{"formula": "Si–N bond cleavage by aqueous OH⁻ in the silicon nitride cluster model Si(OH)₂F-NHSiH₃", "case": "3 further explicit waters, etchant at 1 mol/L, associative path", "xc": "ωB97M-V/SMD//B3LYP-D4", "remark": "this method missed its lab check; ωB97M-V's Si-N barriers are far below those from measured etch rates", "gas-phase electronic part of the Gibbs energy barrier at 25 °C [kJ/mol]": 44.7, "continuum solvation part of the Gibbs energy barrier at 25 °C [kJ/mol]": 0.8, "zero-point part of the Gibbs energy barrier at 25 °C [kJ/mol]": -1.6, "thermal enthalpy part of the Gibbs energy barrier at 25 °C [kJ/mol]": -4.8, "entropic (-TΔS) part of the Gibbs energy barrier at 25 °C [kJ/mol]": 10.7}
{"formula": "aqueous cleavage of the Si-O bond of Si(OH)-O at a bridgehead of the cage Si(OSiH2O)3SiH (a cluster model of SiO2) by H3PO4", "case": "3 further explicit waters, etchant at 1 mol/L, associative path", "xc": "ωB97M-V/SMD//B3LYP-D4", "remark": "this method missed its lab check", "gas-phase electronic part of the Gibbs energy barrier at 25 °C [kJ/mol]": -13.0, "continuum solvation part of the Gibbs energy barrier at 25 °C [kJ/mol]": 11.4, "zero-point part of the Gibbs energy barrier at 25 °C [kJ/mol]": 5.8, "thermal enthalpy part of the Gibbs energy barrier at 25 °C [kJ/mol]": -5.3, "entropic (-TΔS) part of the Gibbs energy barrier at 25 °C [kJ/mol]": 73.7}
{"formula": "Ge-Si bond rupture by the HF₂⁻ anion in aqueous media for the native-oxide-capped SiGe cluster model Ge(OSiH₃)(SiH₃)₂-SiH₃", "case": "3 further explicit waters, etchant at 1 mol/L, associative path", "xc": "ωB97M-V/SMD//B3LYP-D4", "remark": "this method missed its lab check; ωB97M-V's barriers for Ge and SiGe are far above those from measured etch rates", "gas-phase electronic part of the Gibbs energy barrier at 25 °C [kJ/mol]": 34.8, "continuum solvation part of the Gibbs energy barrier at 25 °C [kJ/mol]": 56.7, "zero-point part of the Gibbs energy barrier at 25 °C [kJ/mol]": 0.6, "thermal enthalpy part of the Gibbs energy barrier at 25 °C [kJ/mol]": 0.6, "entropic (-TΔS) part of the Gibbs energy barrier at 25 °C [kJ/mol]": 52.9}
{"formula": "splitting by HF₂⁻ dissolved in water of the Si-Si bond between adjacent SiH₂ units of the ring SiH₂(SiH₂)₄ (a cluster standing in for amorphous silicon)", "case": "3 further explicit waters, etchant at 1 mol/L, associative path", "xc": "ωB97M-V/SMD//B3LYP-D4", "remark": "this method missed its lab check; rough, as its top isn't a saddle", "gas-phase electronic part of the Gibbs energy barrier at 25 °C [kJ/mol]": -44.3, "continuum solvation part of the Gibbs energy barrier at 25 °C [kJ/mol]": 69.5, "zero-point part of the Gibbs energy barrier at 25 °C [kJ/mol]": 1.4, "thermal enthalpy part of the Gibbs energy barrier at 25 °C [kJ/mol]": 1.9, "entropic (-TΔS) part of the Gibbs energy barrier at 25 °C [kJ/mol]": 49.7}